First-principles data

Formula; System; Functional; Remark; Result
free-standing (100) slab of antipolar orthorhombic (Pbca) Hf0.5Zr0.5O2 with 6 cation layers; cations ordered in alternating Hf and Zr planes, 4 H2O added to each face of the 27 Å² surface cell, Miller indices for a 10.0 × 5.2 × 5.1 Å cell; r²SCAN on r²SCAN+rVV10 geometries; the same calculation in r2SCAN+rVV10 missed its lab check; "surface energy (mean of both faces, relative to the crystal and free H2O at 0 K) -0.90 J/m²; ΔE_ads per H2O vs. the bare slab (exothermic if negative) -1.195 eV"
freestanding ZrO2 membrane with (001) faces and 6 cation layers, derived from the monoclinic P21/c polymorph; +1.5% equibiaxial strain, adsorbate-free; r²SCAN on r²SCAN+rVV10 geometries; not checked against measurements; "surface energy (mean of both faces, relative to the equally strained crystal) 1.62 J/m²; energy relative to the unstrained bulk monoclinic (P21/c) phase 481.0 meV per cation; energy of the equally strained parent crystal relative to the unstrained bulk monoclinic (P21/c) phase 15.5 meV per cation; vacuum-level difference ΔE_vac between the two sides (absolute value) 0.00 eV"
freestanding HfO2 membrane with (001) faces and 8 cation layers, derived from the monoclinic P21/c polymorph; lateral cell dimensions optimized, as-cut areas used, no adsorbates; r²SCAN on r²SCAN+rVV10 geometries; not checked against measurements; "surface energy (mean of both faces) 1.63 J/m²; ΔE_tot w.r.t. the bulk P21/c phase 335.8 meV per cation; vacuum-level difference ΔE_vac between the two sides (absolute value) 0.00 eV"